LAK run on TaWGe2Si2 (space group Cm) (remark: doubtful: it includes the strain energy of another functional's geometry) finished: excess enthalpy over a mechanical mixture of Cm WGeSi and Cm TaGeSi = 6.007 meV per atom